Computed values

phonons alone in PBEsol, at 300 K predicts that LiPdAl2 (space group Fm-3m, cubic) has an electronic mean free path ℓ at room temperature of 19.4 nm.